Within HISS, Nb2Cr3Mo4 (P-3m1) is found to have a calculated energy gap of 0.00 eV.
BaYPd$_{4}$ (F$\bar{4}$3m, #216) was studied in PET-OMAD-S (machine-learned potential) (remark: without LO-TO splitting), where its highest Γ-point phonon frequency equals 230 1/cm.
MgMnSe2 (P-4m2) was studied in LDA (VWN), where its magnetization M equals 1.25 μB/atom.
SnPbSeTe (Pmmm, #47) (pressurized to 2 GPa) was studied in PBEsol, where its atomic volume equals 28.9 Å³/atom.
Within r2SCAN, MnB$_{4}$ (Pnnm, #58) (uniaxially strained by +1.5% along [100]) is found to have a reflectance at 589 nm of 39.43 %, a refractive index at 589 nm of 3.812, an imaginary part of the refractive index at 589 nm of 1.420, a refractive index at 193 nm of 2.089 and an imaginary part of the refractive index at 193 nm of 1.934.
Within LDA, ZrPtGe$_{4}$ (P2/m, #10) is found to have a mean density of states in a window of roughly ±0.2 eV centred on E$_{F}$ of 0.531 states/eV per atom.
Ru$_{2}$Co$_{3}$Rh (Pmm2, #25) was studied in SCAN, where its mean density of states in a window of roughly ±0.2 eV centred on E$_{F}$ equals 0.794 states/eV per atom, its near-E$_{F}$ spin polarization equals -19.53 % and its largest local spin magnetic moment μ$_{spin}$ equals 2.018 μ_B.
Within LDA, Mg$_{2}$Pb$_{3}$Se$_{3}$S$_{2}$ (Imm2, #44) (uniaxially strained by -1.5% along [100]) is found to have a calculated direct band gap of 0.848 eV.
Within PBEsol, SiTe$_{2}$ (Pa$\bar{3}$, #205) (uniaxially strained by +0.8% along [111]) is found to have an atomic volume of 25.3 Å³/atom.
Within PBEsol, HgAlBSnO$_{6}$ (R3, #146) is found to have a ΔH$_{f}$ of -1.76 eV/atom.
Fe$_{7}$SnAl$_{4}$ (P$\bar{3}$m1, #164) (at the lattice parameters of Fe$_{7}$GaAl$_{4}$) was studied in PBEsol+DMFT, where its maximum long-time d-shell magnetic moment in the paramagnetic phase equals 1.534 μ_B, its largest instantaneous d-shell magnetic moment equals 2.195 μ_B and its quasiparticle mass enhancement factor m*/m$_{b}$ equals 3.507.
U$_{2}$OsC$_{2}$ (I4/mmm, #139) was studied in PET-OMat-S (machine-learned potential), where its atomic volume equals 14.9 Å³/atom.
Within HSE06, Cs2AgRhCl6 (Fm-3m) is found to have a calculated direct band gap of 2.328 eV and a harmonic average of the effective mass of holes over crystal directions of 3.296 m₀.
Within r²SCAN+D3(BJ), Sb$_{2}$Ga$_{2}$SSe$_{5}$ (Cm, #8) (uniaxially strained by -0.75% along [001]) is found to have an atomic volume of 24.2 Å³/atom.
stannite Cu$_{2}$CdSiTe$_{4}$ (I$\bar{4}$2m, #121) (-4.5% (100) biaxial strain) was studied in SOGGA11-X, where its calculated direct band gap equals 2.758 eV.
Within PBEsol, HfTiO$_{4}$ (P$\bar{4}$2$_{1}$m, #113) (+1% (001) biaxial strain) is found to have a harmonic average of the effective mass of holes over crystal directions of 2.724 m₀, a strain energy of 2.329 meV per atom and a half-trace of the in-plane stress tensor (compression negative) of 3.577 GPa.